Calculated properties

Formula	System	Theory	Remark	ΔETS relative to the clean surface (gas-phase reference for both) [eV]
the reaction Ru(Me-amd)2(CO)2* → Ru(Me-amd)2(CO)* + CO* on Ru(10-15) precovered with 5.9 O per nm²	1.69 nm² cell, Me-amd: N,N'-dimethylacetamidinate	optB88-vdW//rev-vdW-DF2	the same calculation in rev-vdW-DF2 missed its lab check on clean surfaces' barriers; the layer rearranges into a higher form than its reference, and a lower one may exist; the search may have missed a lower arrangement of the layer; only an estimate, as no saddle converged; it binds differently on the clean surface	1.68